Calculated properties

With DFT (PBEsol), we obtain for a (110) slab of AcSCl (F-43m, No. 216) (slab thickness = 22.1 Å) an electron affinity of 1.92 eV.
With HSEsol, we obtain for the (100) surface of GaAl4PAs4 (Imm2) (8.0 Å film) an electron affinity of 4.04 eV.